Simulation summary

Within r2SCAN, LiMg6ScGa8Al8O32 (space group P1, triclinic) is found to have a density ρ of 4.54 g/cm^3 and a cohesive energy of 5.67 eV/atom.